Simulation summary

Within r2SCAN+D3(BJ)+SOC, Nb4SnAuC2 (C2/m) (remark: doubtful: it includes the strain energy of another functional's geometry) is found to have an energy of mixing from Nb2AuC and Nb2SnC in the P63/mmc structure of -45.95 meV/atom.